r²SCAN run on NaSrB2S4 (I4/mcm) finished: enthalpy of formation = -0.80 eV per atom